Calculated properties

| formula | space group | case | functional | remark | (V − V0)/V0 [%] |
|---|---|---|---|---|---|
| ordered InP0.125As0.875 | I-42m | pressurized to 0.5 GPa | GGA-PBEsol | - | -0.836 |
| Ba2SnPbO6 | P4/mmm | at 8 GPa | r²SCAN | - | -5.074 |
| Y2MnFeO6 | P-6m2 | at 8 GPa | GGA-PBEsol | not the ground state | -4.461 |
| LiBiGe2O6 | P4/mmm | pressurized to 9 GPa | GGA-PBE | - | -4.562 |
| SrTi2ZrO6 | P4/mmm | at 8 GPa | GGA-PBEsol | - | -3.699 |
| K2ReF4Cl2 | P4/mmm | pressurized to 6 GPa | GGA-PBE | - | -22.03 |
| LuY2O4Cl | P4/mmm | at 6 GPa | GGA-PBE | - | -8.337 |
| La2RuAlO6 | P4/mmm | pressurized to 9 GPa | GGA-PBEsol | - | -3.843 |